Computed values

Compound; Symmetry; Case; Theory; Remark; Result
trigonal elemental selenium; -; sheared by +4.5% between the [1-100] and [0001] axes; PBE+D3(BJ); -; frequency of the lowest Γ-point optical mode (negative values denote imaginary frequencies) 123.3 1/cm
Ga3PAs2; I-4m2; -; DFT (PBEsol); -; frequency of the lowest Γ-point optical mode (negative values denote imaginary frequencies) 70.63 1/cm
Fe2Co3Ni3; Pmmm; -; PET-OMat-S (machine-learned potential); -; frequency of the lowest Γ-point optical mode (negative values denote imaginary frequencies) 154.6 1/cm
InGa2N3; I-4m2; +2% (001) biaxial strain; DFT (PBEsol); -; frequency of the lowest Γ-point optical mode (negative values denote imaginary frequencies) 126.4 1/cm
BPS4; I222; +3.6% biaxial strain in the (001) plane, other dimensions held; r²SCAN+D3(BJ); -; frequency of the lowest Γ-point optical mode (negative values denote imaginary frequencies) 71.32 1/cm
NbCo2Al; P4/mmm; -; DFT (PBE); -; frequency of the lowest Γ-point optical mode (negative values denote imaginary frequencies) 162.3 1/cm
Ni3AlBi; P-6m2; -; MACE-MPA-0 (machine-learned potential); -; frequency of the lowest Γ-point optical mode (negative values denote imaginary frequencies) 53.82 1/cm
PbZnSSe; R3m; -; MACE-MPA-0 (machine-learned potential); doubtful: it relaxed to a cell whose proportions differ from the given one's by over 8%; frequency of the lowest Γ-point optical mode (negative values denote imaginary frequencies) 26.96 1/cm
AlB2-type lutetium diboride; P6/mmm; -; r2SCAN meta-GGA; -; frequency of the lowest Γ-point optical mode (negative values denote imaginary frequencies) 357.0 1/cm
indium(II) sulfide; -; ultrathin sheet, fixed InSe cell; MACE-MPA-0 (machine-learned potential); -; frequency of the lowest Γ-point optical mode (negative values denote imaginary frequencies) 44.91 1/cm
ordered In0.5Ga0.5Sb; P3m1; -3% (0001) biaxial strain; DFT-LDA; -; frequency of the lowest Γ-point optical mode (negative values denote imaginary frequencies) 29.75 1/cm
Mg2Nb; Fddd; -; PET-OMat-S (machine-learned potential); -; frequency of the lowest Γ-point optical mode (negative values denote imaginary frequencies) -108.2 1/cm
Na2PdC2; P-3m1; -1% (0001) biaxial strain; DFT (PBEsol); -; frequency of the lowest Γ-point optical mode (negative values denote imaginary frequencies) 89.39 1/cm
aluminium tantalate; Cmmm; -; DFT (PBEsol); -; "frequency of the lowest Γ-point optical mode (negative values denote imaginary frequencies) 108.0 1/cm; direction-averaged optical dielectric constant 4.700; directionally averaged long-wavelength refractive index 2.168"
ordered Sn0.5GeSi1.5N4; C2; -; SevenNet-0 (machine-learned potential); -; frequency of the lowest Γ-point optical mode (negative values denote imaginary frequencies) 115.8 1/cm
K4CdP2; R-3m; fixed K4ZnP2 cell; DFT (PBEsol); -; frequency of the lowest Γ-point optical mode (negative values denote imaginary frequencies) 45.59 1/cm